Computed values

DD-r2SCANH run on PbSnSr8O12 (R-3) finished: computed band gap = 4.68 eV
DFT-HSE06 run on AlZnIr2 (P42/mmc) (remark: doubtful) finished: density of states within about 0.4 eV of the Fermi level = 0.159 states/eV per atom
DFT-r2SCAN run on SnInPd4Mn2 (R-3m), AFM, alternating (10-10) planes finished: density of states within about 0.4 eV of the Fermi level = 0.417 states/eV per atom, largest spin moment on one atom = 4.072 μB
DFT-HSE06 run on Zn2HgTe3 (Cm), ordered, space group Imm2 finished: density = 6.387 g/cm³, mean distance to the nearest neighbour = 2.687 Å
DFT-HSE06 run on Cu2KRbF6 (I422), under 4 GPa (remark: doubtful) finished: net moment = 0.20 μB/atom
PET-OMat-S (machine-learned potential) run on HgCdMg2Te4 (I-4) finished: lowest optical phonon at the zone centre (negative if imaginary) = 31.75 cm⁻¹
PBEsol+DMFT run on CoRu5Sn6 (C2/m) finished: largest lasting moment of a d shell in the paramagnet = 1.290 μB, largest instantaneous moment of a d shell = 1.701 μB, mass enhancement of the quasiparticles = 2.208
DFT-PBEsol run on MgAl2O4 spinel (Fd-3m), -0.5% biaxial strain in the (110) plane (remark: doubtful) finished: hole mass (harmonic mean over directions) = 2.313 m_e
DFT-r2SCAN run on ZnAu5Sr (I-4m2) finished: energy of formation = -0.45 eV/atom
PBEsol+DMFT run on FeAsO4 (I41/a), at 6 GPa finished: largest lasting moment of a d shell in the paramagnet = 4.742 μB, largest instantaneous moment of a d shell = 4.766 μB
DFT-PBEsol run on Au2Ca5 (C2/c) finished: density of states within about 0.4 eV of the Fermi level = 0.829 states/eV per atom
DFT-PBEsol run on WCrPd4 (P4/mmm) (remark: not the ground state; doubtful) finished: volume = 14.1 Å³/atom